Relaxed structures from a DFT study of interstitial O near the interface of amorphous HfO2 on amorphous InGa3Zn2O8

They can include metastable forms and reference structures, such as a clean host or a free molecule. Learned potentials proposed many of the starting structures, and made any amorphous part.

A periodic cell (Ga30Hf40In10O161Zn20, charge -2), relaxed in r2SCAN:
261
Lattice="11 0 0 0 11 0 0 0 25.96" pbc="T T T"
O 6.291 8.441 0.059
Ga 0.868 4.845 0.211
O 0.641 1.317 0.345
Ga 1.824 9.338 0.53
O 4.263 0.008 0.631
O 4.445 5.84 0.651
O 0.554 8.028 0.825
O 3.465 8.477 0.887
Zn 4.839 1.899 1.02
O 10.287 5.819 0.97
In 9.76 2.425 1.094
O 7.775 9.964 1.338
Zn 7.335 0.836 1.704
O 1.849 5.474 1.69
O 7.154 5.758 1.813
Zn 7.091 7.932 1.805
In 9.836 9.812 1.834
O 1.059 10.348 1.913
Ga 4.505 9.732 2.03
Ga 1.438 1.263 2.107
O 3.187 1.996 2.137
O 6.36 2.475 2.204
O 0.616 3 2.347
Ga 0.569 6.758 2.288
O 9.036 7.763 2.303
In 3.536 6.684 2.438
O 9.381 0.879 2.522
Ga 8.935 5.617 2.531
O 9.008 3.715 2.623
Zn 2.627 3.78 2.692
Zn 6.023 4.355 2.718
O 5.252 8.022 2.853
O 5.786 10.956 2.859
O 1.787 7.847 3.124
O 4.238 4.793 3.357
O 3.38 10.15 3.435
O 10.635 5.798 3.566
Zn 4.127 0.957 3.672
Ga 1.569 9.644 3.728
Zn 7.887 2.607 3.782
Ga 0.107 4.019 3.848
O 1.23 0.734 4.037
O 10.37 9.611 3.954
O 8.241 6.077 4.284
Ga 6.771 10.575 4.331
O 1.85 4.183 4.543
In 9.136 7.943 4.494
In 10.147 0.721 4.578
O 6.6 3.709 4.725
Ga 5.503 7.803 4.695
O 7.149 8.833 4.658
O 3.475 6.759 4.818
O 8.023 0.857 4.953
O 3.729 2.099 5.1
O 10.239 2.914 5.054
Ga 3.425 4.922 5.151
Ga 7.319 5.177 5.542
O 1.709 9.257 5.571
O 5.679 0.179 5.685
O 5.94 6.361 5.701
In 2.006 1.334 5.962
Zn 5.206 2.909 5.964
Ga 2.764 7.876 6.067
O 4.583 8.561 6.269
O 9.861 7.898 6.42
O 10.994 0.351 6.526
Zn 0.133 9.311 6.716
Ga 10.62 3.414 6.822
O 4.129 4.427 6.79
Ga 7.216 0.647 6.852
Ga 4.715 10.253 6.96
O 10.718 5.2 7.107
O 8.102 5.074 7.194
O 6.447 2.27 7.281
O 1.273 2.71 7.32
O 3.139 0.1 7.364
Zn 5.758 7.166 7.411
Ga 9.274 6.548 7.547
O 2.134 7.258 7.649
O 8.592 10.627 7.595
O 9.357 2.452 7.744
Ga 10.015 0.725 8.124
O 7.556 7.547 8.075
O 6.162 10.405 8.082
Zn 1.043 5.721 8.311
O 0.66 9.668 8.59
In 7.728 3.521 8.655
Ga 4.217 4.609 8.721
Ga 7.668 9.306 8.708
Zn 5.43 1.628 8.893
O 4.625 6.614 8.85
Ga 2.351 10.349 8.885
Zn 1.955 2.426 9.094
O 10.351 6.801 9.148
O 3.896 2.798 9.213
O 3.676 9.123 9.308
O 6.035 4.562 9.379
Ga 2.934 7.322 9.385
O 2.505 5.354 9.579
O 7.283 1.75 9.673
O 10.429 0.854 9.859
Ga 10.89 8.635 9.957
O 9.059 9.127 9.97
O 2.289 0.681 10.139
In 6.35 6.476 10.192
O 6.46 8.714 10.286
O 5.086 0.454 10.41
O 0.895 3.279 10.423
O 8.874 4.164 10.417
Ga 9.675 5.83 10.624
O 1.577 7.85 10.568
Ga 4.89 9.653 10.639
In 10.053 2.51 11.04
O 8.19 6.74 11.115
Zn 0.8 0.153 11.238
Ga 6.958 1.071 11.301
Ga 1.761 4.604 11.398
In 3.817 1.8 11.494
Ga 8.019 8.7 11.524
O 0.126 5.577 11.652
O 0.063 9.444 11.728
O 3.496 3.889 11.781
O 5.094 6.59 11.864
O 7.747 10.534 11.975
O 8.284 2.076 12.329
O 4.448 9.356 12.365
Zn 7.97 3.997 12.534
Ga 1.106 8.034 12.502
O 10.861 1.212 12.583
O 5.667 1.462 12.624
Ga 4.662 5.004 12.626
Zn 9.304 0.177 12.881
O 2.156 6.414 12.922
O 2.572 0.983 12.964
O 1.134 3.755 13.201
O 6.212 4.19 13.169
Zn 5.676 8.019 13.17
O 7.578 8.187 13.239
O 10.586 7.422 13.489
Zn 3.315 10.25 13.581
O 9.279 4.711 13.718
Hf 0.171 5.517 13.801
Hf 1.145 1.983 14.068
O 1.999 8.71 14.111
Hf 6.72 1.198 14.291
O 4.259 5.264 14.472
Zn 8.882 7.456 14.458
O 8.503 0.198 14.698
Hf 3.108 6.945 14.717
O 4.905 7.984 14.962
O 10.332 2.549 15.125
O 5.066 2.127 15.178
O 7.541 2.818 15.203
Hf 5.781 4.091 15.24
O 0.446 0.141 15.258
O 1.594 5.704 15.349
O 5.916 10.689 15.396
O 3.156 10.555 15.479
O 2.263 2.427 15.683
O 10.083 5.937 15.719
Hf 9.066 4.159 15.776
O 7.197 5.396 15.813
Hf 9.751 0.873 16.039
O 8.004 8.138 16.063
Hf 1.449 9.578 16.122
Hf 6.132 8.878 16.4
Hf 4.405 0.736 16.467
O 2.612 7.734 16.63
O 10.95 8.173 16.733
Hf 0.676 6.284 17.048
O 0.02 4.012 17.1
O 5.349 4.129 17.236
Hf 1.842 3.129 17.425
O 10.032 10.42 17.5
O 5.46 7.32 17.633
O 5.981 1.263 17.733
O 8.417 4.331 17.726
O 9.416 1.878 17.828
Hf 9.091 8.551 17.757
O 4.792 9.877 17.772
Hf 6.793 5.688 17.877
O 2.138 10.19 17.881
O 3.487 1.933 18.024
O 2.245 5.029 18.031
O 7.389 9.697 17.995
Hf 3.618 8.177 18.42
O 0.949 1.72 18.592
O 8.224 6.91 18.684
Hf 5.305 2.895 18.886
Hf 9.989 3.689 18.874
O 10.738 5.806 18.883
O 1.637 7.621 19.047
Hf 10.117 0.499 19.202
Hf 6.476 0.036 19.312
Hf 2.66 0.493 19.418
O 6.134 4.78 19.588
O 10.112 8.481 19.578
O 3.838 6.565 19.732
O 6.953 2.137 19.879
Hf 1.773 5.718 19.93
O 4.642 0.976 20.067
O 3.278 9.506 20.102
O 0.786 3.918 20.223
O 0.76 10.812 20.23
O 8.421 10.858 20.158
O 8.858 4.591 20.292
O 9.844 2.153 20.443
Hf 9.454 6.555 20.44
O 4.161 3.495 20.476
Hf 0.911 8.812 20.573
O 6.17 9.799 20.997
O 2.341 1.659 21.159
Hf 4.731 5.381 21.231
Hf 7.598 3.359 21.325
O 0.384 6.811 21.286
O 8.048 7.72 21.341
Hf 0.534 2.377 21.518
O 2.635 5.605 21.756
Hf 8.141 9.661 21.837
Hf 4.375 9.081 21.88
Hf 4.2 2.063 22.037
O 10.288 9.474 21.982
O 6.621 4.952 22.088
O 5.309 7.23 22.072
O 2.283 8.456 22.156
O 4.21 0.004 22.525
O 6.212 2.189 22.538
O 9.141 5.761 22.499
O 4.236 4.028 22.95
O 8.68 2.881 22.972
Hf 7.267 6.705 23
O 0.442 3.54 23.116
Hf 1.623 6.774 23.094
O 0.423 0.974 23.215
O 8.704 10.794 23.514
O 7.277 8.722 23.555
Hf 10.702 10.176 23.783
Hf 9.615 4.441 23.938
O 3.152 1.743 24.025
O 0.312 8.201 23.985
O 4.29 8.973 24.006
Hf 7.104 2.212 24.422
O 3.12 6.407 24.363
O 0.316 5.804 24.546
O 5.833 5.989 24.5
Hf 1.253 2.214 24.646
Hf 3.91 10.891 24.562
O 6.083 0.329 24.694
O 8.487 6.484 24.802
Hf 4.146 4.524 24.855
O 1.895 10.274 24.919
O 8.036 3.9 25.158
Hf 7.531 10.003 25.183
Hf 4.659 7.485 25.342
O 5.432 3.021 25.428
Hf 10.184 7.361 25.428
O 10.676 3.498 25.529
O 2.325 3.844 25.469
O 9.638 9.426 25.525
O 8.253 1.246 25.864
Zn 7.115 5.409 25.912

A periodic cell (Ga30Hf40In10O161Zn20, charge -1, net moment 1 μB), relaxed in r2SCAN:
261
Lattice="11 0 0 0 11 0 0 0 25.96" pbc="T T T"
O 6.287 8.447 0.056
Ga 0.863 4.848 0.216
O 0.64 1.32 0.348
Ga 1.818 9.345 0.53
O 4.248 0.012 0.631
O 4.447 5.84 0.652
O 0.533 8.049 0.837
O 3.458 8.479 0.885
Zn 4.836 1.901 1.02
O 10.285 5.826 0.974
In 9.76 2.426 1.094
O 7.779 9.964 1.337
Zn 7.336 0.837 1.69
O 1.846 5.482 1.692
O 7.155 5.759 1.818
Zn 7.09 7.936 1.799
In 9.839 9.808 1.835
O 1.065 10.354 1.921
Ga 4.496 9.736 2.027
Ga 1.441 1.267 2.107
O 3.19 2 2.143
O 6.366 2.483 2.2
O 0.621 3.004 2.349
Ga 0.57 6.767 2.291
O 9.029 7.765 2.312
In 3.534 6.684 2.437
O 9.385 0.878 2.516
Ga 8.938 5.626 2.534
O 9.027 3.721 2.635
Zn 2.618 3.783 2.695
Zn 6.013 4.364 2.711
O 5.249 8.025 2.848
O 5.784 10.962 2.84
O 1.792 7.854 3.126
O 4.231 4.792 3.359
O 3.389 10.153 3.449
O 10.64 5.808 3.573
Zn 4.128 0.966 3.674
Ga 1.577 9.649 3.731
Zn 7.868 2.614 3.756
Ga 0.097 4.023 3.843
O 1.232 0.738 4.043
O 10.365 9.614 3.966
O 8.252 6.076 4.295
Ga 6.773 10.575 4.303
In 9.132 7.947 4.501
In 10.147 0.729 4.569
O 1.841 4.172 4.558
O 6.599 3.712 4.73
Ga 5.5 7.806 4.685
O 7.144 8.84 4.669
O 3.472 6.749 4.822
O 8.017 0.869 4.931
O 3.735 2.114 5.103
O 10.246 2.917 5.065
Ga 3.42 4.912 5.154
Ga 7.323 5.176 5.542
O 1.702 9.249 5.575
O 5.676 0.191 5.657
O 5.946 6.365 5.691
In 2.003 1.367 5.953
Zn 5.209 2.925 5.968
Ga 2.752 7.866 6.062
O 4.574 8.562 6.262
O 10.993 0.364 6.526
O 9.819 7.914 6.453
Zn 0.118 9.324 6.698
Ga 7.21 0.67 6.8
Ga 10.625 3.418 6.825
O 4.134 4.436 6.805
Ga 4.705 10.265 6.921
O 10.722 5.204 7.132
O 8.103 5.069 7.201
O 6.45 2.277 7.29
O 1.28 2.727 7.336
O 3.142 0.117 7.355
Zn 5.72 7.159 7.388
O 8.579 10.643 7.54
Ga 9.284 6.526 7.554
O 2.139 7.233 7.651
O 9.364 2.47 7.766
Ga 9.999 0.73 8.108
O 7.516 7.509 8.129
O 6.147 10.414 8.059
Zn 1.081 5.675 8.308
Ga 7.656 9.316 8.623
O 0.682 9.651 8.572
In 7.728 3.515 8.668
Ga 4.235 4.596 8.734
Zn 5.452 1.593 8.892
O 4.634 6.613 8.858
Ga 2.363 10.35 8.868
Zn 1.978 2.409 9.098
O 3.922 2.779 9.226
O 10.324 6.795 9.186
O 3.683 9.12 9.304
O 6.055 4.573 9.403
Ga 2.945 7.316 9.376
O 2.526 5.34 9.589
O 7.303 1.733 9.691
O 10.427 0.855 9.841
Ga 10.909 8.603 9.914
O 9.076 9.177 9.861
In 6.39 6.51 10.144
O 2.288 0.657 10.152
O 6.486 8.742 10.286
O 5.114 0.447 10.431
O 0.922 3.282 10.423
O 8.857 4.202 10.452
O 1.594 7.829 10.565
Ga 4.894 9.65 10.623
Ga 9.691 5.839 10.678
In 10.083 2.522 11.017
Zn 0.754 0.099 11.191
O 8.22 6.83 11.195
Ga 6.98 1.054 11.322
Ga 1.798 4.601 11.405
Ga 8.09 8.797 11.407
In 3.832 1.788 11.495
O 0.148 5.549 11.672
O 0.018 9.383 11.688
O 3.525 3.876 11.778
O 5.152 6.564 11.84
O 7.774 10.504 12.062
O 8.344 2.058 12.296
O 4.5 9.343 12.359
Ga 1.108 8.005 12.485
O 10.908 1.196 12.564
O 5.704 1.453 12.643
Zn 7.993 3.957 12.56
Ga 4.696 4.984 12.614
O 2.174 6.379 12.916
Zn 9.308 0.278 12.954
O 2.624 0.973 12.986
Zn 5.65 7.958 13.136
O 7.643 8.002 13.134
O 1.175 3.725 13.224
O 6.239 4.18 13.176
O 10.603 7.386 13.488
Zn 3.34 10.219 13.568
O 9.303 4.691 13.728
Hf 0.203 5.474 13.809
Hf 1.175 1.939 14.071
O 2.012 8.687 14.073
Hf 6.671 1.198 14.355
O 4.277 5.272 14.452
Zn 9.017 7.403 14.601
O 8.468 0.206 14.734
Hf 3.111 6.94 14.717
O 4.935 7.973 14.929
O 10.351 2.533 15.126
O 0.428 0.114 15.232
O 5.039 2.153 15.198
O 7.54 2.827 15.216
Hf 5.794 4.113 15.251
O 1.603 5.697 15.364
O 5.853 10.696 15.412
O 3.162 10.511 15.459
O 2.296 2.308 15.727
O 10.078 5.944 15.722
Hf 9.075 4.143 15.795
O 7.212 5.417 15.815
O 8.002 8.226 15.998
Hf 9.753 0.87 16.053
Hf 1.452 9.582 16.122
Hf 6.1 8.903 16.424
Hf 4.305 0.778 16.473
O 2.615 7.744 16.625
O 10.936 8.176 16.713
O 0.006 4.024 17.085
Hf 0.683 6.297 17.068
O 5.349 4.139 17.236
Hf 1.82 3.126 17.425
O 10.032 10.428 17.511
O 5.45 7.316 17.623
O 5.918 1.258 17.722
O 8.411 4.331 17.729
O 9.402 1.887 17.822
Hf 9.083 8.568 17.758
O 4.766 9.867 17.791
O 2.121 10.274 17.847
Hf 6.787 5.686 17.889
O 2.234 5.023 18.038
O 7.372 9.699 17.987
O 3.46 1.969 18.066
Hf 3.615 8.161 18.434
O 0.912 1.762 18.609
O 8.219 6.924 18.656
Hf 5.288 2.903 18.891
Hf 9.986 3.696 18.884
O 10.727 5.808 18.878
O 1.622 7.619 19.024
Hf 10.093 0.511 19.215
Hf 6.443 0.041 19.309
Hf 2.642 0.509 19.441
O 6.122 4.786 19.592
O 10.104 8.486 19.563
O 3.829 6.568 19.74
O 6.936 2.134 19.864
Hf 1.764 5.718 19.942
O 4.624 0.975 20.078
O 3.236 9.508 20.093
O 8.399 10.859 20.149
O 0.762 3.934 20.241
O 0.742 10.819 20.224
O 8.84 4.602 20.284
Hf 9.447 6.561 20.442
O 9.816 2.166 20.451
O 4.155 3.498 20.487
Hf 0.905 8.817 20.572
O 6.149 9.797 20.987
O 2.321 1.676 21.168
Hf 4.727 5.378 21.249
Hf 7.593 3.35 21.323
O 0.379 6.819 21.276
O 8.033 7.72 21.327
Hf 0.512 2.386 21.533
O 2.627 5.607 21.762
Hf 8.124 9.661 21.832
Hf 4.358 9.081 21.884
Hf 4.19 2.067 22.048
O 10.277 9.472 21.971
O 6.622 4.948 22.089
O 5.3 7.232 22.075
O 2.272 8.456 22.153
O 4.192 0.004 22.523
O 6.207 2.189 22.532
O 9.143 5.771 22.494
O 8.676 2.889 22.971
O 4.234 4.035 22.957
Hf 7.262 6.705 22.999
O 0.438 3.55 23.123
Hf 1.615 6.775 23.102
O 0.41 0.98 23.217
O 7.273 8.72 23.55
O 8.693 10.796 23.502
Hf 10.69 10.177 23.776
Hf 9.606 4.45 23.944
O 3.147 1.747 24.026
O 0.306 8.204 23.982
O 4.285 8.975 24.002
Hf 7.098 2.215 24.422
O 3.112 6.412 24.368
O 5.83 5.993 24.5
O 0.311 5.809 24.551
Hf 3.901 10.893 24.563
O 6.075 0.331 24.694
Hf 1.248 2.218 24.65
O 8.486 6.478 24.799
Hf 4.141 4.526 24.865
O 1.887 10.277 24.917
O 8.029 3.901 25.161
Hf 7.526 10.005 25.18
Hf 4.656 7.489 25.341
O 5.427 3.022 25.43
Hf 10.178 7.365 25.428
O 10.67 3.503 25.531
O 2.32 3.846 25.475
O 9.629 9.429 25.515
O 8.251 1.246 25.858
Zn 7.11 5.411 25.916

A periodic cell (Ga30Hf40In10O161Zn20, charge +1, net moment 1 μB), relaxed in HSE06:
261
Lattice="11 0 0 0 11 0 0 0 25.96" pbc="T T T"
O 6.273 8.402 0.011
Ga 0.858 4.851 0.185
O 0.619 1.33 0.379
Ga 1.799 9.36 0.567
O 4.505 5.748 0.737
O 4.29 10.985 0.665
O 10.273 5.85 0.945
O 0.474 8.105 0.861
O 3.433 8.46 0.915
Zn 4.771 1.891 0.977
In 9.745 2.435 1.093
O 7.721 9.96 1.3
Zn 7.296 0.845 1.696
O 1.817 5.519 1.671
O 7.176 5.846 1.706
Zn 7.073 7.965 1.771
In 9.786 9.801 1.831
O 1.044 10.377 1.959
Ga 1.4 1.291 2.12
O 6.225 2.614 2.145
Zn 5.697 4.569 2.077
Ga 4.492 9.769 2.09
O 3.147 2.022 2.154
Ga 0.509 6.785 2.272
O 0.589 3.029 2.372
O 9.005 7.779 2.352
O 9.345 0.858 2.472
Ga 8.893 5.63 2.527
In 3.462 6.752 2.455
O 8.933 3.739 2.557
Zn 2.598 3.83 2.682
O 5.21 8.072 2.854
O 5.78 0.045 2.962
O 1.726 7.866 3.143
O 4.205 4.87 3.357
O 3.356 10.186 3.485
Zn 7.565 2.889 3.604
O 10.593 5.805 3.553
Zn 4.08 1.034 3.665
Ga 1.53 9.673 3.729
Ga 0.117 4.062 3.856
O 10.272 9.642 3.99
O 1.167 0.775 4.072
O 8.18 6.053 4.296
In 10.075 0.784 4.497
In 9.019 7.962 4.49
Ga 6.74 10.656 4.453
O 1.853 4.2 4.579
Ga 5.437 7.879 4.695
O 7.074 8.894 4.693
O 3.446 6.834 4.843
O 8.015 0.954 4.947
O 10.22 2.952 5.018
O 6.636 3.572 5.095
Ga 3.423 4.997 5.137
O 3.72 2.068 5.189
Ga 7.208 5.21 5.555
O 1.588 9.283 5.574
O 5.889 6.455 5.722
O 5.834 0.269 5.938
In 1.915 1.45 5.923
Zn 5.101 2.935 6.146
Ga 2.704 7.963 6.05
O 4.506 8.686 6.264
O 10.778 0.358 6.547
O 9.679 7.912 6.457
Zn 10.956 9.351 6.602
Ga 7.423 1.104 6.752
Ga 10.38 3.393 6.781
O 4.056 4.532 6.83
Ga 4.65 10.388 6.988
O 2.995 0.152 7.284
O 1.019 2.707 7.302
O 10.479 5.135 7.277
O 7.92 5.178 7.278
Zn 5.614 7.268 7.404
O 6.305 2.321 7.578
O 9.049 2.321 7.582
Ga 9.112 6.597 7.609
O 1.993 7.317 7.61
O 8.273 10.762 7.782
Ga 9.889 0.63 8.185
Zn 0.907 5.814 8.229
O 7.386 7.602 8.232
O 5.761 10.235 8.456
O 0.331 9.828 8.611
In 7.673 3.622 8.691
Ga 4.169 4.701 8.748
Ga 2.1 10.428 8.729
Ga 7.498 9.364 8.8
O 4.518 6.704 8.905
Zn 1.729 2.677 9.011
Zn 5.4 1.731 9.193
O 3.726 2.905 9.154
O 10.188 6.892 9.212
O 3.37 9.201 9.214
Ga 2.783 7.404 9.325
O 5.965 4.656 9.533
O 2.354 5.448 9.56
O 1.897 0.782 9.922
O 9.861 1.001 10.021
Ga 10.722 8.681 9.978
O 7.119 2.104 10.136
O 8.941 9.314 10.106
Ga 4.883 9.89 10.125
In 6.308 6.644 10.178
O 8.848 4.176 10.457
O 1.369 7.861 10.545
O 6.404 8.845 10.463
O 4.752 0.634 10.614
Ga 9.54 5.883 10.686
O 1.126 3.147 10.772
Ga 8.271 0.963 11.005
Zn 0.437 0.431 11.101
In 3.272 1.959 11.172
O 8.118 6.87 11.171
Ga 1.849 4.822 11.382
Zn 7.286 3.51 11.626
O 3.531 3.999 11.671
O 10.98 5.344 11.681
Ga 7.935 8.85 11.658
O 3.935 9.248 11.751
O 0.094 9.591 11.819
In 10.308 3.138 12.043
O 5.171 6.67 11.955
O 7.669 10.707 12.199
Ga 1.192 8.049 12.445
O 8.406 2.099 12.505
Ga 4.702 5.031 12.534
O 4.749 9.495 12.748
O 0.077 1.293 12.82
O 2.141 6.332 12.784
O 2.911 0.966 12.958
O 6.203 4.104 13.004
O 1.316 3.754 13.339
O 10.683 7.443 13.429
Zn 6.001 7.664 13.394
O 7.759 8.274 13.374
Zn 10.452 10.406 13.47
O 9.733 4.204 13.797
Zn 3.289 10.282 13.826
Hf 0.274 5.537 13.857
O 2.183 8.641 13.998
Hf 7.451 0.795 14.107
Hf 1.634 1.996 14.104
O 4.286 5.258 14.373
Zn 9.067 7.546 14.6
O 5.781 2.015 14.743
Hf 3.192 6.955 14.719
O 8.971 10.681 14.722
O 4.988 7.907 14.975
Hf 5.687 3.998 15.08
O 0.571 10.736 15.063
O 8.534 2.126 15.33
O 6.145 10.608 15.293
O 1.674 5.723 15.353
O 3.111 2.486 15.504
O 7.291 5.041 15.587
O 10.082 5.94 15.598
O 3.28 10.599 15.696
O 0.506 2.138 15.768
Hf 9.106 4.101 15.787
Hf 9.998 0.838 16.104
Hf 4.649 0.985 16.162
O 7.983 7.916 16.163
Hf 1.522 9.447 16.29
Hf 6.192 8.872 16.484
O 2.745 7.732 16.596
O 10.988 8.057 16.733
O 10.956 4.084 17.028
O 5.407 3.94 17.067
Hf 0.664 6.141 17.085
Hf 1.867 2.966 17.173
O 10.201 10.359 17.489
O 5.977 1.203 17.645
O 5.505 7.181 17.57
O 8.449 4.266 17.706
Hf 6.849 5.602 17.834
Hf 9.146 8.484 17.778
O 9.552 1.805 17.876
O 3.518 1.856 17.908
O 7.521 9.706 17.922
O 2.171 4.82 17.999
O 4.969 9.703 17.965
O 2.126 10.048 18.008
Hf 3.699 8.07 18.471
O 1.076 1.754 18.568
O 8.25 6.836 18.688
Hf 5.293 2.826 18.841
Hf 10.063 3.631 18.899
O 10.756 5.742 18.912
O 1.678 7.498 19.002
Hf 10.102 0.405 19.258
Hf 6.431 10.938 19.259
Hf 2.692 0.5 19.365
O 6.107 4.737 19.452
O 10.153 8.431 19.562
O 3.846 6.417 19.669
O 6.933 2.081 19.825
Hf 1.788 5.613 19.933
O 4.647 0.935 20.011
O 3.295 9.403 20.122
O 8.393 10.794 20.127
O 0.788 10.792 20.224
O 0.741 3.883 20.311
O 8.87 4.511 20.266
O 9.891 2.068 20.442
O 4.199 3.438 20.454
Hf 9.471 6.488 20.461
Hf 0.984 8.767 20.528
O 6.164 9.756 20.956
O 2.379 1.609 21.147
Hf 4.736 5.321 21.207
Hf 7.6 3.277 21.298
O 0.421 6.781 21.27
O 8.071 7.681 21.327
Hf 0.567 2.279 21.536
O 2.662 5.59 21.754
Hf 8.13 9.624 21.821
Hf 4.392 9.052 21.891
Hf 4.218 2.014 22.031
O 6.633 4.913 22
O 5.295 7.183 22.015
O 10.288 9.454 21.953
O 2.29 8.433 22.155
O 6.227 2.158 22.519
O 9.135 5.712 22.478
O 4.239 10.97 22.542
O 8.703 2.811 22.926
O 4.237 3.975 22.916
Hf 7.236 6.685 22.953
O 0.478 3.466 23.128
Hf 1.636 6.766 23.086
O 0.439 0.934 23.239
O 7.184 8.719 23.479
O 8.686 10.75 23.496
Hf 10.681 10.147 23.755
Hf 9.669 4.365 23.858
O 3.171 1.715 24.037
O 0.355 8.204 23.992
O 4.27 8.926 24.027
Hf 7.103 2.217 24.415
O 3.103 6.36 24.414
O 0.306 5.789 24.51
O 5.787 5.974 24.474
Hf 3.925 10.861 24.573
O 6.085 0.322 24.706
Hf 1.269 2.182 24.674
O 8.463 6.633 24.735
Hf 4.136 4.491 24.797
O 8.029 3.957 25.026
O 1.924 10.299 24.973
Hf 7.503 9.949 25.139
O 5.425 3.02 25.412
Hf 10.191 7.357 25.397
Hf 4.627 7.46 25.368
O 10.671 3.498 25.529
O 2.324 3.828 25.478
O 9.606 9.414 25.498
Zn 7.217 5.503 25.8
O 8.219 1.325 25.895
